DFT results

[DFT-PBEsol] NiSn2 (Pnma): min. optical phonon freq. at Γ (imag. as negative) = 27.40 cm⁻¹
[DFT-PBEsol] SrPd2P4 (I4/mmm): min. optical phonon freq. at Γ (imag. as negative) = 68.21 cm⁻¹
[DFT-PBEsol] CaScBi2 (R-3m): min. optical phonon freq. at Γ (imag. as negative) = 74.81 cm⁻¹
[DFT-PBEsol] Pd3Ni (I4/mmm): min. optical phonon freq. at Γ (imag. as negative) = 137.6 cm⁻¹
[DFT-PBEsol] HfPd2Au6 (C2/m): min. optical phonon freq. at Γ (imag. as negative) = 70.65 cm⁻¹
[DFT-PBEsol] Ni5Ge (C2/m): min. optical phonon freq. at Γ (imag. as negative) = 149.8 cm⁻¹
[DFT-PBEsol] Ag2SnSe2Te (Cmc21): min. optical phonon freq. at Γ (imag. as negative) = 20.33 cm⁻¹
[MACE-MPA-0 (machine-learned potential)] LaCrAs2 (R-3m): min. optical phonon freq. at Γ (imag. as negative) = 127.6 cm⁻¹
[DFT-PBEsol] La6GeTe3S2 (C2/m): min. optical phonon freq. at Γ (imag. as negative) = 69.92 cm⁻¹
[DFT-PBEsol] Sr2AgZn (P4/mmm): min. optical phonon freq. at Γ (imag. as negative) = 64.19 cm⁻¹
[PET-OMAD-S (machine-learned potential)] CsGaP (Immm): min. optical phonon freq. at Γ (imag. as negative) = 43.56 cm⁻¹
[DFT-PBEsol] Ca5Ag (P4/mmm): min. optical phonon freq. at Γ (imag. as negative) = 54.25 cm⁻¹